compound; symmetry; system; functional; remark; result
La3 Pt4 Sc1; P4/mmm; -; r2SCAN; -; average volume per atom 22.6 Å3/atom
Cs2 F6 In1 Rb1; Fm3̄m; -; PBEsol; -; formation energy from the elements -2.74 eV per atom
Fe1 Sb1 Ti1; P6₃mc; -; PBEsol; -; "density ρ 7.758 g/cc; average distance from each atom to its closest neighbor 2.534 Å; lattice parameter a 4.190 Å; lattice constant c 6.347 Å; average distance from the Ti site to its 14 nearest neighbors 2.957 Å"
In1 N2 Sc1; Cm; -; r2SCAN; -; computed E_g^dir 1.348 eV
Ba3 O2 P2 Se6; P3̄m1; -; r²SCAN-L; doubtful: it includes the strain energy of another functional's geometry; formation energy from the elements -1.62 eV per atom
Li3 Rb1 S2; C2/m; -; AM05; -; average volume per atom 20.9 Å3/atom
Co1 Ti2; I4/mmm; +1.2% uniaxial strain along [110]; PBEsol; -; "lattice parameter a 2.965 Å; lattice constant c 9.416 Å; density ρ 6.204 g/cc; average distance from each atom to its closest neighbor 2.545 Å; min. Ti–1NN distance 2.545 Å; largest Ti–ligand distance in the first coordination shell 3.242 Å"
PbTiAs2O8; C2/m; +3% biaxial strain in the (010) plane; HSE06; -; "computed E_g^dir 4.283 eV; strain energy per atom 6.713 meV per atom; average in-plane stress (tensile positive) 2.742 GPa"
Co1 Mn1 Pd2; I4/mmm; -; LDA; -; net spin moment 1.45 μB per atom
Zn2Ge; Fm-3m; -; r2SCAN; -; "density ρ 6.370 g/cc; average distance from each atom to its closest neighbor 2.582 Å; lattice parameter a 5.963 Å; average distance from the Zn site to its 4 nearest neighbors 2.582 Å"
B4 Co2 Cr1; Immm; -; r2SCAN; -; elastic Debye temperature θ_D 902.1 K
C7 Ge1 Si4; Amm2; -; r2SCAN; doubtful: it includes the strain energy of another functional's geometry; formation energy from the elements 0.97 eV per atom